Computed values

Task: estimate the DFT-r2SCAN result for an O atom (bonded to 3 In and 1 Zn; 3.02 Å from the defect) at an O vacancy (charge 0; the missing O was bonded to 1 In and 3 Zn; nearest metals Zn at 1.5 Å, In at 1.9 Å, Zn at 2.3 Å, Zn at 2.5 Å and Zn at 3.7 Å) in amorphous indium gallium zinc oxide with an atomic ratio of In:Ga:Zn = 2:1:2 (remark: not checked against measurements; a learned potential made the glass; with the core hole its sign may differ).
Answer: O 1s BE shift (initial state only) vs. mean O BE of the defect-free film 0.06 eV and initial-state ΔBE(O 1s) vs. the same atom without the defect -0.09 eV

Task: estimate the optB88-vdW//rev-vdW-DF2 result for Mo((CH$_3$)$_3$CN)2(N(CH$_3$)$_2$)2* dissociating to Mo((CH$_3$)$_3$CN)2(CH$_3$NCH$_2$)(N(CH$_3$)$_2$)* + H* on Mo(110) with θ(Zn) = 14.3 nm⁻² (surface cell area 1.75 nm²) (remark: the same calculation in rev-vdW-DF2 missed its lab check on clean surfaces' barriers).
Answer: E$_{TS}$ − E$_{IS}$, with the adsorbed reactant as initial state 1.53 eV and transition-state energy relative to the gas-phase reactant 0.10 eV

Q: What does HSE06 on r²SCAN geometries give for an O atom (bonded to 2 Ga and 1 Zn; 3.57 Å from the defect) at interstitial H (charge +1; as a hydroxyl; nearest metals Ga at 2.3 Å, Ga at 2.4 Å, Ga at 2.6 Å, Ga at 3.3 Å and Ga at 3.3 Å) in a-GaZnO (Ga:Zn = 2:1) (remark: such values missed their lab check; a learned potential made the glass)?
A: The electric quadrupole coupling constant C_Q of the O-17 nucleus is 5.29 MHz.

Task: estimate the DFT-r2SCAN result for the Cl-P pair (Cl$_{\mathrm{S}}$–P$_{\mathrm{S}}$) in 2H-MoS$_2$ in P6$_3$/mmc, #194 (2H polytype, experimental lattice constants, charge state 0) (remark: such values missed their lab check, which had only other elements).
Answer: Mo 3d binding-energy shift from the defect-free crystal in the initial-state approximation (average of 3 atoms 1.8 Å from the defect center) -0.07 eV and S 2p binding-energy shift from the defect-free crystal in the initial-state approximation (average of 11 atoms 3.5 Å from the defect center) 0.01 eV